With mBJ, we obtain for hexagonal CaSrPt2O6 [#187] a directional harmonic mean hole mass ⟨1/mh*⟩⁻¹ of 2.106 m_0.

With PET-OMat-S (machine-learned potential), we obtain for rhombohedral Al5PAs4 [#160] ((0001) biaxial strain, ε = -0.5%) a strain energy of 0.571 meV atom⁻¹ and an average in-plane normal stress (+ tensile, − compressive) of -0.802 GPa.

Calculations on orthorhombic CdZnSSe [#26] (uniaxial ε_[010] = +2.4%, ε⊥ = 0) with DFT (PBEsol) (remark: doubtful) yield a static dielectric constant κ of 10.6.

With DFT (PBE), we obtain for EuSrO2 [P4/mmm] a density of states within about 0.4 eV of the Fermi energy of 0.497 states/eV per atom, a spin polarization ratio near the Fermi energy of 82.53 %, a maximum spin magnetic moment on a single atom of 6.610 Bohr magnetons and an energy difference ΔE with respect to the P2/m ordered configuration of 3.455 meV atom⁻¹.